Simulation summary

According to SevenNet-l3i5 (machine-learned potential), a neutral As vacancy (site 6 of 6) in Ga5Al3As6Sb2 (Pm) (32-atom cell, from the pure elements) has a formation energy of 2.8 eV.

According to HSE, Cs4RhO4 (C2/m) has a formation energy of -1.1 eV per atom.

According to r²SCAN, a neutral tin-on-zirconium antisite defect (SnZr) in ZrRu2Sn (P4/mmm, no. 123) (supercell size: 32 atoms, reference: pure elements) has a formation energy of 1.8 eV.

According to PET-MAD-S 1.6 (machine-learned potential), the (111) surface of Cs2BiF6 (Fm-3m, no. 225) (slab thickness = 21.5 Å) has a surface energy of 0.1 J/m².

According to LDA+U, Hf2Ti4SiGeO16 (Immm) (remark: doubtful: it includes the strain energy of another functional's geometry) has an energy of mixing from HfTi2GeO8 and HfTi2SiO8 in the Cmmm structure of 2.539 meV/atom.

At the optPBE-vdW level, the (11-20) surface of SrAgIn2 (R-3m, no. 166) (slab thickness = 9.3 Å) shows a density of states within about 0.2 eV of the Fermi level of 0.590 states/eV per atom.

According to GGA-PBEsol, a silicon-on-zinc substitution (SiZn) in ilmenite-type ZnTiO3 (R-3, no. 148) (site fraction 1/8) has a net spin moment of the cell of 2 μB and a largest spin moment on one atom of 0.275 μB.

According to HSE, a vanadium-on-tin substitution in Ba3HfSn2O9 (P-3m1, no. 164) (site fraction 1/6) (remark: doubtful) has a calculated widest gap near the Fermi level of 2.932 eV.

According to TM, the (110) surface of MgS2 (Pa-3, no. 205) (slab thickness = 8.6 Å) has an electron affinity of 3.3 eV.

At the GGA-PBEsol level, Sc5AsTe5 (C2/m, no. 12) (remark: without LO-TO splitting) shows a highest zone-center phonon frequency of 249 cm⁻¹.

At the SG4 level, the (101) surface of ScZr5Ru4 (P4/mmm, no. 123) (slab thickness = 12.7 Å) shows a work function of 3.7 eV.

At the r²SCAN level, Sr2Au3Zn4Sn (P-4m2) shows a lattice constant a of 4.443 Å and a lattice constant c of 10.99 Å.

According to HSE, a (100) surface slab of Ti2RuSi2 (thickness ≈ 9 Å, indices referred to the ordered cell, V substituted for the outermost Ti) has a density of states within about 0.2 eV of the Fermi level of 0.507 states/eV per atom.

According to GGA-PBEsol, CdTaNbO6 (Cm) has a volume of 13 Å³ per atom.

According to r2SCAN+SOC, a gold-on-titanium substitution (AuTi) in C11b Ti2Pd (site fraction 1/18) has a density of states within about 0.4 eV of the Fermi level of 0.842 states/eV per atom.

At the r2SCAN+D3(BJ)-ATM level, LiPVO4F (P-1, no. 2) (remark: doubtful: differences from other cells or methods may come from unequal k-meshes, smearings or other settings) shows a largest spin moment on one atom of 1.657 μB.